When Ca₅Mg (P4/mmm) is calculated with HSE06 hybrid DFT, the atomic volume is 40 Å3/atom.
When AuSbS₂ (Pm) is calculated with HSE06+D3, the atomic volume is 28 Å3/atom.
We ran HSE06 hybrid DFT on CdBe₄S₂Se₃ (Imm2) (remark: doubtful) and found that its reciprocal of the direction-averaged inverse hole effective mass is 0.557 m_e.
When ordered CdS₀.₅Se₀.₂₅Te₀.₂₅ (Cm) is calculated with optB88-vdW, the ΔHf is -0.6 eV atom⁻¹.
We ran HSE06 hybrid DFT on TaMo₈ (I4/mmm) (under +2.25% shear between [001] and [100]) and found that its calculated band gap is 0.0 eV.
When D022 VPt₃ (+1.5% [110] uniaxial strain) is calculated with MEAM (force field), the strain-induced change in total energy is 3.679 meV per atom and the uniaxial stress (tension positive) is 5.920 GPa.
We ran PET-MAD-S 1.6 (machine-learned potential) on Hf₄AuGaN₂ (P6̄m2) and found that its atomic volume is 16 Å3/atom.
We ran LAK on Sb3O4I (P4/mmm) (remark: doubtful: it includes the strain energy of another functional's geometry) and found that its ΔHf is -1.2 eV atom⁻¹.
When MgHfSiO₅ (Cc) is calculated with HSE06 hybrid DFT, the calculated Eg (direct) is 6.242 eV.
We ran DFT (PBEsol) on CaCrOTe (Pmn2₁) and found that its ΔHf is -1.4 eV atom⁻¹.
When ZrTiW (Imma) is calculated with DFT (PBEsol), the ΔHf is 0.0 eV atom⁻¹.
We ran DFT-LDA on La₂Mn₂O₃S₂ (I4/mmm) and found that its calculated band gap is 0.5 eV.
When Al₂CS (P4̄m2) is calculated with DFT (PBEsol), the atomic volume is 15 Å3/atom.
We ran MACE-MPA-0 (machine-learned potential) on Ta₂WSiC₄ (P3m1) (under biaxial strain of +0.8% in the (0001) plane) and found that its strain-induced change in total energy is 1.136 meV per atom and its mean in-plane stress σ∥ (positive = tensile) is 1.800 GPa.
When Ga₆P₃SbAs₂ (Cm) is calculated with DFT (PBEsol) (remark: doubtful: the gap is so narrow that the bands may be inverted), the effective mass of electrons is 0.08 m_e.
We ran DFT (PBEsol) on ordered Sr₀.₅Ca₀.₅O (P4/mmm) (using the CaCdO₂ cell parameters) (remark: without LO-TO splitting) and found that its highest Γ-point phonon frequency is 467 cm^-1.
When La₃GaO (Pm3̄m) is calculated with PET-OMAD-S (machine-learned potential), the longitudinal acoustic velocity (polycrystalline average) is 3.719 km s⁻¹, the S-wave velocity of the polycrystalline material is 1.774 km s⁻¹ and the ΘD (elastic) is 204.1 K.
We ran DFT (PBEsol) on LuAgZn₂ (Fm3̄m) and found that its near-Fermi-level density of states (DOS, window half-width ≈ 0.2 eV) is 0.344 states/eV per atom, its average Fermi velocity is 7.052 10⁵ m/s, its isotropic shear modulus μ (Hill approximation) is 31.53 GPa, its isotropic Young's modulus in the Voigt–Reuss–Hill (VRH) scheme is 84.99 GPa, its orientationally averaged unscreened plasma frequency is 5.279 eV and its mean ρ0 × λ over crystal directions is 13.36 10⁻¹⁶ Ω m².
We ran r2SCAN+rVV10 on hafnium(IV) telluride (P3̄m1) (pressure: 1 GPa) and found that its near-Fermi-level density of states (DOS, window half-width ≈ 0.2 eV) is 0.189 states/eV per atom and its average Fermi velocity is 3.913 10⁵ m/s.
We ran r2SCAN meta-GGA on ordered Ga₀.₂Al₀.₈P (I4̄) (under biaxial strain of +0.5% in the (110) plane) and found that its strain-induced change in total energy is 0.533 meV per atom and its mean in-plane stress σ∥ (positive = tensile) is 0.830 GPa.
We ran BEEF-vdW on ordered In₀.₆Al₀.₄As₀.₂Sb₀.₈ (R3m) (under biaxial strain of -0.5% in the (0001) plane) and found that its atomic volume is 33 Å3/atom.
When Fe6AlGaGe4 (Immm) is calculated with SevenNet-l3i5 (machine-learned potential), the isotropic shear modulus μ (Hill approximation) is 58.23 GPa, the isotropic Young's modulus in the Voigt–Reuss–Hill (VRH) scheme is 152.2 GPa, the ω_max(Γ) of the simulation cell is 277.6 cm^-1, the formation energy referenced to the P6/mmm phases of Fe₃GaGe₂ and Fe₃AlGe₂ is -1.155 meV per atom, the Hill-averaged Poisson ratio is 0.307 and the longitudinal acoustic velocity (polycrystalline average) is 5.530 km s⁻¹.
We ran r2SCAN meta-GGA on ordered GaP₀.₈Sb₀.₂ (R3m) and found that its ΔHf is -0.4 eV atom⁻¹.
When ordered Mg₀.₄Cd₀.₆Se₀.₂S₀.₈ (Cm) is calculated with PET-MAD-S 1.6 (machine-learned potential), the atomic volume is 25 Å3/atom.